[r2SCAN+D4] α-titanium nitride bromide: theoretical energy band gap = 0.90 eV
[DD-r2SCANH with spin-orbit coupling] scheelite-type silver perrhenate: theoretical energy band gap = 4.04 eV
[HSE06] alumotantite (aluminum tantalate): theoretical energy band gap = 4.99 eV
[r2SCANh] triclinic SrCa3La2As2O12 (No. 1): theoretical energy band gap = 5.59 eV
[r2SCANh] monoclinic Li3Bi2(BO3)3 (No. 14): theoretical energy band gap = 4.65 eV
[r2SCAN] rhombohedral CaPtF6 (calcium hexafluoroplatinate) (No. 148): theoretical energy band gap = 3.25 eV
[HSE06] Na5SbO5 (C2/m): theoretical energy band gap = 3.50 eV
[HSE06] Cs2PdAs2 (Cmcm): theoretical energy band gap = 1.48 eV
[HSE06] cesium silver bismuth chloride double perovskite: theoretical energy band gap = 2.83 eV [observed: band gap 2.77 eV (elpasolite (double perovskite), powder, indirect)]
[HSE06] monoclinic potassium manganese oxide K3MnO3 (No. 14): theoretical energy band gap = 3.13 eV
[r2SCAN] orthorhombic Cu2GeTe2S (No. 44): theoretical energy band gap = 0.00 eV
[r2SCANh] orthorhombic calcium titanate (No. 62): theoretical energy band gap = 3.68 eV [observed: band gap 3.56 eV (perovskite)]
[HSE06] monoclinic calcium zinc oxide Ca3ZnO4 (No. 8): theoretical energy band gap = 3.78 eV
[HSEsol] orthorhombic gallium aluminum antimonide GaAl4Sb5 (No. 44): theoretical energy band gap = 1.55 eV [observed: Al0.8Ga0.2Sb (alloy, F-43m): band gap 1.49 eV (300 K, cast ingot, p-type 8.6e17 to 2.8e18 cm-3, optical)]
[HSE06] orthorhombic InAsSe (No. 62): theoretical energy band gap = 1.18 eV
[r2SCAN] orthorhombic lithium strontium yttrium sulfide LiSrYS3 (No. 63): theoretical energy band gap = 2.36 eV
[an optimally tuned hybrid with spin-orbit coupling] orthorhombic calcium gallium oxide Ca5Ga6O14 (No. 36): theoretical energy band gap = 6.10 eV
[HSE06] monoclinic Ca2BN (No. 12): theoretical energy band gap = 0.00 eV
[r2SCAN+rVV10] orthorhombic magnesium scandium oxide MgSc2O4 (No. 74): theoretical energy band gap = 4.76 eV
[r2SCAN] hexagonal intermetallic CaHgSn (No. 186): theoretical energy band gap = 0.00 eV
[HSE06] Na4MgIn(PO4)3 (R3c): theoretical energy band gap = 5.74 eV
[DD-RSH-CAM with spin-orbit coupling] Mg2GaSbO6 (R3): theoretical energy band gap = 6.00 eV
[HSE06] Ag2BeSiSe4 (I-4): theoretical energy band gap = 2.44 eV
[HSE06] orthorhombic bismuth magnesium vanadium oxide BiMg2VO6 (No. 63): theoretical energy band gap = 4.68 eV